| compound | case | functional | remark | activation energy offset from zirconium self-diffusion by vacancy hopping (migration energy difference minus vacancy binding energy) [eV] |
|---|---|---|---|---|
| Bi substituted at the Zr position in non-crystalline Zr41Si11N48 | mean over sites | r2SCAN meta-GGA | not checked against measurements; a learned potential made the glass; some hops end in hardly any well; some hops differ from the host atom's; sites were chosen for an easy hop of the host's atom | -0.72 |